Simulation summary

Task: estimate the transition-state theory on r2SCAN+rVV10 result for the reaction HfCpCl3 → Hf(C5H5)Cl2* + Cl* (HfCpCl3 = trichloro(cyclopentadienyl)hafnium) on bare cubic TaN(100), distorted (1.54 nm² cell, gas at 10 Pa) (remark: this method missed its lab check on sticking probabilities; a structure isn't fully relaxed; its electronic state is in doubt; the ideal slab's distortion is peculiar to this cell; the product can fall back, so it assumes a further step that takes 1 s).
Answer: log10 of net reaction events per site per second at 150 °C, disregarding competing reactions -2.5, log10 of net reaction events per site per second at 250 °C, disregarding competing reactions -1.9, log10 of net reaction events per site per second at 350 °C, disregarding competing reactions -1.5 and log10 of net reaction events per site per second at 450 °C, disregarding competing reactions -1.2